DFT results

Q: What does DFT-LDA give for polar o-HfO$_2$ with 12.5% of the cations replaced by Al and 3.12% of the O sites left vacant as compensation ((111)-oriented film at -2% epitaxial strain, biaxial, one Hf$_{28}$Al$_4$O$_{62}$ special quasirandom structure, uniform switching through the t-phase) (remark: the same calculation in r2SCAN+rVV10 missed its lab check; a more distorted form of the stress-free polar phase is lower; the tetragonal structure is distorted; real films switch at far lower fields)?
A: The homogeneous-switching coercive field from the path's steepest slope, forward is 12.2 MV/cm and the intrinsic E$_c$ from the steepest slope of the path (backward) is 24.4 MV/cm.

Task: estimate the HISS result for an O dangling bond attached through one Ge back-bond near the GeO$_2$/Ge(110) interface (depth 1.6 Å in a-GeO$_2$ from interface 1, Fermi level at the Ge valence-band maximum, referenced to H$_2$ molecules) (remark: one site in one model; the defect moves or rebonds away from this site; its rebonding leaves an atom further out short of a bond; not checked against measurements).
Answer: defect formation energy at charge 0, measured from the H-passivated configuration of the site 1.59 eV

Task: estimate the r²SCAN result for the (100) surface of BeTe in F-43m (19.8 Å slab, relaxed in the 1×1 cell, cut between atomic planes 1.42 Å apart, with Be outermost on one side and Te on the other, on the side cut with Be outermost, for the outermost Te atom) (remark: the clean faces are a reconstruction, which may need heat to form; may depend on the slab's thickness).
Answer: outward relaxation relative to the bulk-terminated position 0.22 Å, lateral displacement relative to the bulk-terminated position 0.09 Å, Bader charge -1.73 e and nearest Te–Be separation 2.432 Å

Task: estimate the LDA on r2SCAN+rVV10 geometries result for (0001)-oriented wurtzite Al$_{0.86}$B$_{0.14}$N between shorted (111)-oriented platinum electrodes (film: 8 cation layers, single domain, alloy ordering: zigzag minority-cation chains, electrodes: FCC Pt strained to film, interfaces: abrupt) (remark: the same calculation in HSE06 missed its lab check; an electrode reconstructed).
Answer: electron barrier Φ$_e$ at the interface with negative bound polarization charge 3.44 eV, Schottky barrier for electrons Φ$_{Bn}$ (P toward the contact) 3.38 eV, hole Schottky barrier height with polarization pointing away from the interface 1.12 eV and hole Schottky barrier height with polarization pointing toward the interface 1.18 eV

Q: What does r2SCAN+rVV10 give for a freestanding HfO$_2$ membrane with (110) faces and 6 cation layers, derived from the tetragonal P42/nmc polymorph (planes indexed using lattice constants 3.6, 3.6, 5.2 Å, after adsorption of 2 NH$_3$ on each face of the 26 Å² cell) (remark: not checked against measurements; it may have no barrier to the lower form; only metastable)?
A: The ⟨q$_{Bader}$⟩ of cations in cation layer 2 (surface layer = 1, average of both faces) is 2.66 e and the ⟨q$_{Bader}$⟩ of cations in cation layer 3 (surface layer = 1, average of both faces) is 2.67 e.

Q: What does r²SCAN give for a Zn atom (bonded to 4 O; 3.40 Å from the defect) at interstitial H (charge -1; as H on metal; nearest metals Ga at 1.6 Å, Ga at 2.0 Å, Ga at 2.5 Å, Ga at 3.1 Å and Zn at 3.4 Å) in a-Ga-Zn-O (cation ratio Ga:Zn = 2:1) (remark: not checked against measurements; a learned potential made the glass; usually not the lowest form at this charge; without the cell's charged background, about 0.2 eV higher per unit of positive charge; with the core hole its sign may differ)?
A: The initial-state zinc 1s core-electron binding energy minus its mean value in the film without defects is 0.08 eV and the initial-state ΔBE(Zn 1s) vs. the same atom without the defect is -0.28 eV.

Task: estimate the harmonic transition-state theory on r2SCAN+rVV10//rev-vdW-DF2 result for Cl elimination from adsorbed SiH$_3$Cl to adsorbed SiH$_3$ on Si-terminated NbSi$_2$(10$\bar{1}$2) already carrying 9.1 Cl/nm² (surface cell area 1.53 nm²) (remark: the same calculation in rev-vdW-DF2 missed its lab check on clean surfaces' barriers; the layer has a lower arrangement that the search missed; the barrier may be too high, as the path starts above the reactants' lowest state; the surface itself rearranges; counts from the reactant's rearranged layer; the top may be too high, as its layer is in a higher form than the reactant's; the search may have missed a lower arrangement of the layer; may include a further rebuilding of the surface).
Answer: log₁₀ of the reaction probability per gas-surface collision at 300 °C, without blocking by the layer -27.4

Task: estimate the HSE06 ΔSCF result for a Ga atom (bonded to 1 H at 1.57 Å and 3 O at 1.88 to 1.93 Å; bonded to the added H; 0.2 Å into the β-Ga2O3 from the interface) at interstitial H (charge -1; 1.1 Å into the amorphous Al2O3 from the interface) in a stack of amorphous Al$_2$O$_3$ layer on beta-Ga$_2$O$_3$($\bar{2}$01) (remark: atoms' shifts narrowly missed their lab check; one small model of the interface; the glass has partly ordered).
Answer: E$_B$ shift of Ga 2p referenced to the mean line in β-Ga$_2$O$_3$ without the defect -1.05 eV

Q: What does r²SCAN give for the (11$\bar{2}$0) Bi surface in R$\bar{3}$m (A7 structure, 15.9 Å slab, relaxed in the 1×1 cell, cut between atomic planes 2.27 Å apart, for the outermost Bi atom) (remark: may depend on the slab's thickness)?
A: The outward relaxation relative to the bulk-terminated position is -0.19 Å, the lateral displacement relative to the bulk-terminated position is 0.19 Å, the Bader charge is -0.02 e and the closest Bi–Bi separation is 2.937 Å.

Q: What does HSE06-D3(BJ)//r2SCAN+rVV10 give for the etch step (*C)3Si• + IF5(g) → (*C)3SiF + IF4(g) (the dangling bond taking F from IF5) on hydrogen-terminated 4H-SiC(0001) with one Si-H bond per top-layer Si atom (0.98 nm² surface cell) (remark: not checked against measurements; on the hexagonally stacked one of this polytype's two terraces)?
A: The E$_{ads}$ = E(surface + reactant) − E(surface) − E(reactant) is -0.25 eV, the ΔE (separated reactants → separated products) is -2.62 eV, the energy of the adsorbed products relative to the separated reactants is -3.00 eV and the desorption energy of the gas-phase product is 0.38 eV.

Q: What does r2SCAN molecular dynamics give for the recoil ejection of Cl from the surface of initially bare Al(111), then modified (added Cl: 14.5 per nm²) (kick along the outward normal to the Cl atom, which has 1 Cl-Al bond to the surface and is outermost, 0.83 nm² cell at 0 K, one trajectory after a recoil of 4.307 eV, the departing fragment being the kicked atoms with any ligands that hung on them, less any that have broken away)?
A: The M$_{frag}$ (atomic spheres) at 254.03 fs is 0.00 μ_B and the M$_{frag}$ (atomic spheres) at 347.09 fs is 0.00 μ_B.

Task: estimate the LC-ωPBE-D3(BJ)/SMD//B3LYP-D4 result for the Si(NH$_2$)$_3$-NH$_2$ + HF reaction in water (Si–N bond breaking, silicon nitride cluster model) (1 M etchant, 4 more waters treated explicitly, associative channel) (remark: this method missed its lab check; the change with temperature is unreliable; ωB97M-V's Si-N barriers are far below those from measured etch rates).
Answer: decadic logarithm of the Eyring–Polanyi rate per bond in s⁻¹ at 80 °C with etchant at 1 mol dm⁻³ 9.3

Task: estimate the transition-state theory on PBEsol with r2SCAN+rVV10's prefactor result for a Pd monomer on Cu(110) (remark: the same calculation in r2SCAN+rVV10 missed its lab check on barriers; the prefactor is assumed, and may be tenfold off).
Answer: site-exchange rate per path with a top-layer atom, 25 °C 270000 s⁻¹, site-exchange rate per path with a top-layer atom, 100 °C 6.5e+06 s⁻¹, site-exchange rate per path with a top-layer atom, 250 °C 2.5e+08 s⁻¹ and site-exchange rate per path with a top-layer atom, 400 °C 1.8e+09 s⁻¹

Q: What does rev-vdW-DF2 give for an ordered monolayer of the thiol C11H24OS (R-SH → RS* + ½ H2, R = 11-hydroxyundecyl) on bare Au(111) surface (areal density 4.58 nm⁻², 1-molecule supercell) (remark: not checked against measurements; without the herringbone reconstruction)?
A: The φ (uncoated substrate) is 5.44 eV.

Q: What does rev-vdW-DF2 give for Rh(cod)Cp adsorbed on Rh(211) precovered with 7.9 NH per nm² (1.78 nm² cell, cod: 1,5-cyclooctadiene)?
A: The maximum Rh-C bond length within the adsorbate is 2.30 Å and the longest C-C bond length in the adsorbate is 1.54 Å.

Task: estimate the r2SCAN molecular dynamics result for the recoil ejection of P from the surface of bare GaP(110) (kick along the outward normal to the P atom, which has 4 P-Ga bonds to the surface and lies 2.13 Å below the highest atom, 1.25 nm² cell at 0 K, one trajectory after a recoil of 11.29 eV).
Answer: backward pull on the P atom 6.54 fs into the trajectory 4.22 eV/Å, backward pull on the P atom 13.72 fs into the trajectory 4.68 eV/Å, backward pull on the P atom 21.58 fs into the trajectory 3.15 eV/Å, backward pull on the P atom 30 fs into the trajectory 2.08 eV/Å, backward pull on the P atom 41.14 fs into the trajectory 1.79 eV/Å and backward pull on the P atom 52.16 fs into the trajectory 0.28 eV/Å

Task: estimate the DFT-LDA result for a bilayer of GaSe-type GaInS2 (S-Ga-In-S from the bottom) on HfSe2 in AbC BaaB stacking (sites lettered from the bottom, anions in capitals, strained to a common lattice) (remark: not checked against measurements).
Answer: energy relative to AbC AccA stacking 17.48 meV per unit cell, van der Waals gap (distance between facing atomic planes) 3.001 Å, dipole potential step (upper vacuum relative to lower vacuum) -453.0 mV, interlayer C-mode frequency (rigid-layer approximation) 12.0 cm⁻¹ and rigid-layer LBM frequency 27.4 cm⁻¹

Task: estimate the GGA-PBEsol result for GaN with dual cation substitution by Sr (12.5%) and Zr (12.5%) in the layered-hexagonal (h-BN-type) phase, layers held planar (zero external stress, random alloy modelled by one Ga$_{36}$Sr$_6$Zr$_6$N$_{48}$ SQS) (remark: not checked against measurements).
Answer: a-axis lattice parameter 3.485 Å and c lattice parameter 4.765 Å

Q: What does r2SCAN molecular dynamics give for the recoil ejection of InF from the surface of fluorinated bixbyite In2O3(111), with 10.1 F per nm² (single trajectory, E$_{recoil}$ = 11.77 eV, InF with its bridging ligands kicked collectively along the outward normal, 2 In–O + 3 In–F + 1 F–In bonds to the surface, In depth 1.32 Å below the top atom, cell area 1.78 nm², 0 K, leaving fragment = kicked atoms + ligands still attached − any lost)?
A: The inward force on the departing fragment at 14.14 fs is 3.66 eV/Å, the inward force on the departing fragment at 26.03 fs is 3.28 eV/Å, the inward force on the departing fragment at 41.62 fs is 3.02 eV/Å, the inward force on the departing fragment at 57.14 fs is 2.92 eV/Å, the inward force on the departing fragment at 75.17 fs is 1.85 eV/Å and the inward force on the departing fragment at 95.58 fs is 2.39 eV/Å.

Task: estimate the HSE result for a vacant Al site close to the coherent, pseudomorphic Al$_{0.25}$Ga$_{0.75}$N/GaN(0001) interface (interface 2: N-polar GaN(000$\bar{1}$) in contact with Al$_{0.25}$Ga$_{0.75}$N, site 6.1 Å into Al$_{0.25}$Ga$_{0.75}$N with 4 N neighbours) (remark: one site in one model; the defect moves or rebonds away from this site).
Answer: M$_{tot}$ (spin) for charge state +4 1 μ_B, shortest N···N separation across the vacancy, charge state +4 1.26 Å and Hirshfeld spin population of the most spin-polarized atom, N, charge state +4 0.76 μ_B

Q: What does r2SCAN+rVV10 give for the band of the symmetric C-H stretch of CH3 bonded to N (5 modes per cell) at the reacting site after the step HfCp(NMe2)3 → Hf(C5H5)(NMe2)2* + NMe2* on unpassivated Si(100) reconstructed into asymmetric dimers with p(2×2) periodicity (cell area 1.2 nm²) (remark: the product may have lower forms)?
A: The intensity-weighted mean harmonic frequency is 2952 cm⁻¹, the 0→1 transition wavenumber (Morse oscillator estimate) is 2814 cm⁻¹ and the harmonic wavenumber with deuterium substituted for hydrogen is 2119 cm⁻¹.

Task: estimate the r2SCAN+rVV10 result for O$_3$ on the bare TiC(100) surface (non-dissociative adsorption, θ = 0.82 nm⁻²) (remark: at best metastable, as a reacted form is lower in r2SCAN+rVV10).
Answer: E$_{def}$,surf 0.66 eV, deformation energy of the adsorbate 0.58 eV, E$_{int}$ between the deformed adsorbate and surface -3.64 eV, nonlocal dispersion contribution to the adsorption energy -0.20 eV, change in zero-point vibrational energy on adsorption 0.02 eV and largest harmonic wavenumber of the adsorbed species 900 cm⁻¹

Task: estimate the r2SCAN+rVV10 result for polar o-Hf$_{0.5}$Zr$_{0.5}$O$_2$ with 3.12% of the cations replaced by Sr and 1.56% of the O sites left vacant as compensation (ε = 0% (biaxial), (001) film, Zr$_{16}$Hf$_{15}$SrO$_{63}$ SQS supercell, uniform P reversal, oxygen moving across the cation planes via a Pbcm structure).
Answer: volume per cation at the transition state 33.04 Å^3 and theoretical energy gap (at the transition state) 3.86 eV

Q: What does rev-vdW-DF2 give for an ordered monolayer of the carboxylic acid C11H5F17O2 (R-COOH → RCOO* + H*, R = 1H,1H,2H,2H-perfluorodecyl, H* on a surface anion) on clean wz-ZnO(10$\bar{1}$0) surface (areal density 2.39 nm⁻², 2-molecule supercell) (remark: this kind of calculation missed its lab check; such changes were mostly too negative)?
A: The surface-dipole contribution to the work function change on coating (vacuum-level step, no band bending) is 0.11 eV.

Q: What does r2SCAN+rVV10 give for the reaction O(g) → O(surface) on O-covered Ag(100) at a coverage of 0.8 O atoms/nm², starting from the clean surface (1.33 nm² surface cell) (remark: this method missed its lab check)?
A: The mean ΔE$_{rxn}$ from zero up to this coverage is -3.85 eV.

Q: What does r2SCAN+rVV10 give for a Pd monomer on Mo(211) (remark: this method missed its lab check on metal adatoms; the slab's magnetism may be an artefact)?
A: The adatom binding energy relative to the free atom (negative = bound) is -5.119 eV.

Q: What does RPBE give for a single Nb adatom on Co(0001) (unreacted with the surface) (remark: the same calculation in r2SCAN+rVV10 missed its lab check)?
A: The adatom adsorption energy vs. free atom, sign chosen so that positive means bound is 5.24 eV.

Task: estimate the HSE result for Mn replacing Y in cubic Y$_2$O$_3$ in Ia$\bar{3}$ (charge +1, spin 3/2, on the Y site with 6 O at a mean 2.28 Å, about S6 symmetry, nucleus: Mn with 6 O at 1.99 to 2.00 Å, part of the defect and with the most spin) (remark: not checked against measurements).
Answer: e²Qq/h (⁵⁵Mn) 10.1 MHz and EFG asymmetry parameter η 0.00

Task: estimate the HSE06 on r2SCAN+rVV10 geometries result for wurtzite AlN with Zn on 12.5% of the cation sites and Ge on 12.5% of the cation sites (stress-free, one quasi-random Al36Zn6Ge6N48 cell, uniform polarization reversal through the layered hexagonal structure).
Answer: theoretical energy gap (at the transition state) 2.65 eV

Task: estimate the PBE0-D3(BJ)/SMD//B3LYP-D4 result for the oxidative reaction between the HO$_2$⁻ ion and the Si–H bond of Si(SiH$_3$)$_3$–H (a molecular model of silicon) in aqueous medium (1 extra explicit H2O, 1 M etchant, multistep oxidation) (remark: this method missed its lab check; the change with temperature is unreliable; with so few waters the barrier may be far off).
Answer: decadic logarithm of the Eyring–Polanyi rate per bond in s⁻¹ at 80 °C with etchant at 1 mol dm⁻³ 1.5

Q: What does HSE06-D3(BJ)//r2SCAN+rVV10 give for the etch step (*N)SiF3 + H(g) → *N• + SiHF3(g) (H• breaking the last Si-N back bond, from the Si side; once the site has reacted with 2 HF) on β-Si$_3$N$_4$(0001) at surface densities of 6.0 F nm⁻² and 6.0 NH nm⁻² (1.50 nm² surface cell) (remark: one edge is a state of the slab's back)?
A: The theoretical electronic band gap of the thin slab prior to the step, with surface states included is 4.99 eV, the E$_{HOMO}$ (slab, before reaction, vs. vacuum) is -7.04 eV, the LUMO level of the slab before the etch step (E$_{vac}$ = 0) is -2.06 eV, the theoretical thin-slab bandgap (transition state, surface states included) is 1.71 eV, the theoretical HOMO–LUMO gap of the thin slab after the step (including surface states, any gaseous product removed) is 2.08 eV and the highest occupied energy level of the slab relative to vacuum after the reaction step and removal of any gaseous product is -6.84 eV.

Task: estimate the GGA-PBEsol result for a single Ir adatom at a triangular-microfacet step edge (B step) on the (111) face of Pd (remark: the same calculation in r2SCAN+rVV10 missed its lab check on metal adatoms; the adatom is metastable, as it's lower once it enters or rearranges the surface; the program warned about an electronic state).
Answer: adatom adsorption energy at the lower step edge, referenced to the isolated atom (negative if bound) -6.388 eV